First-principles data

formula & space group & functional & volume per atom [Å³/atom] \\
\hline
KAlSnO$_4$ & I$\bar{4}$ & hybrid DFT (HSE06) & 18.0 \\